Calculated properties

Task: estimate the r²SCAN result for ZrAu4 (Pnma).
Answer: mean Bader charge (Zr) 1.88 e and mean Bader charge (Au) -0.47 e

Q: What does r²SCAN give for tetragonal ZrNbIr$_{6}$ (P4/mmm, tetragonal)?
A: The mean Bader charge (Zr) is 1.86 e, the mean Bader charge (Nb) is 1.68 e and the mean Bader charge (Ir) is -0.59 e.

Q: What does r²SCAN give for monoclinic Ti$_{3}$Cu$_{2}$Zn (P2/m, monoclinic)?
A: The mean Bader charge (Ti) is 1.09 e, the mean Bader charge (Cu) is -1.14 e and the mean Bader charge (Zn) is -0.99 e.

Task: estimate the r2SCAN+rVV10 result for orthorhombic Tl$_{2}$CdBr$_{3}$F (Immm, orthorhombic).
Answer: mean Bader charge (Tl) 0.71 e, mean Bader charge (Cd) 1.26 e, mean Bader charge (Br) -0.64 e and mean Bader charge (F) -0.78 e

Task: estimate the r2SCAN+rVV10 result for tetragonal Sr$_{8}$Sb$_{5}$Te (I-4, tetragonal).
Answer: mean Bader charge (Sr) 1.38 e, mean Bader charge (Sb) -1.91 e and mean Bader charge (Te) -1.52 e

Task: estimate the r²SCAN result for NaAgAs2O6 (C2/c).
Answer: mean Bader charge (Na) 0.90 e, mean Bader charge (Ag) 0.73 e, mean Bader charge (As) 2.79 e and mean Bader charge (O) -1.20 e

Q: What does r2SCAN+rVV10 give for rhombohedral Ni$_{2}$SnSe$_{3}$ (R-3m, rhombohedral)?
A: The mean Bader charge (Ni) is 0.28 e, the mean Bader charge (Sn) is 0.70 e and the mean Bader charge (Se) is -0.42 e.

Task: estimate the r2SCAN+rVV10 result for PdThTe2 (P3m1).
Answer: mean Bader charge (Pd) -0.57 e, mean Bader charge (Th) 1.98 e and mean Bader charge (Te) -0.71 e

Q: What does r2SCAN+U give for γ-Ti$_{3}$O$_{5}$?
A: The mean Bader charge (Ti) is 2.17 e and the mean Bader charge (O) is -1.30 e.

Task: estimate the r²SCAN result for BaCu2Se2 (I4/mmm).
Answer: mean Bader charge (Ba) 1.40 e, mean Bader charge (Cu) 0.36 e and mean Bader charge (Se) -1.07 e

Task: estimate the r²SCAN result for cubic Sc$_{4}$PtGa$_{12}$ (Im-3m, cubic).
Answer: mean Bader charge (Sc) 1.47 e, mean Bader charge (Pt) -1.36 e and mean Bader charge (Ga) -0.38 e

Q: What does r²SCAN give for InTa4SiC2 (P-6m2)?
A: The mean Bader charge (Ta) is 1.37 e, the mean Bader charge (In) is -0.50 e, the mean Bader charge (Si) is -0.96 e and the mean Bader charge (C) is -2.00 e.

Task: estimate the r2SCAN+rVV10 result for RbGdS2 (R-3m).
Answer: mean Bader charge (Rb) 0.80 e, mean Bader charge (Gd) 1.94 e and mean Bader charge (S) -1.37 e

Task: estimate the r²SCAN result for trigonal KAg$_{3}$Mn(CN)$_{6}$ (P312, trigonal).
Answer: mean Bader charge (K) 0.88 e, mean Bader charge (Ag) 0.47 e, mean Bader charge (Mn) 1.62 e, mean Bader charge (C) 0.84 e and mean Bader charge (N) -1.49 e

Q: What does r2SCAN+rVV10 give for orthorhombic K$_{2}$PdBi$_{2}$ (Cmcm, orthorhombic)?
A: The mean Bader charge (K) is 0.75 e, the mean Bader charge (Pd) is -0.53 e and the mean Bader charge (Bi) is -0.49 e.

Task: estimate the r²SCAN result for La2Ag2In (Cmmm).
Answer: mean Bader charge (La) 1.33 e, mean Bader charge (Ag) -0.82 e and mean Bader charge (In) -1.01 e